Calculated properties

| Compound | Case | Method | Remark | Isotropic ¹¹⁵In hyperfine coupling [MHz] | Principal ¹¹⁵In hyperfine value (smallest in size) [MHz] | Principal ¹¹⁵In hyperfine value (middle in size) [MHz] | Principal ¹¹⁵In hyperfine value (largest in size) [MHz] |
|---|---|---|---|---|---|---|---|
| InGaZnO$_4$ (amorphous) | In atom (neighbours O at 2.08, 2.09, 2.18, 2.21 and 2.23 Å; nearest metal Ga at 3.08 Å; 4.6 Å from the defect) at an O vacancy (charge +1; the missing O was bonded to 1 In, 1 Ga and 1 Zn; nearest metals Ga at 1.7 Å, Zn at 2.1 Å, In at 2.4 Å, Zn at 3.0 Å and Ga at 3.5 Å) | LAK on r²SCAN geometries | not checked against measurements; a learned potential made the glass; the isotropic part lacks core polarization; this form is never the stable one in HSE06 | 39.2 | 37.3 | 37.5 | 42.8 |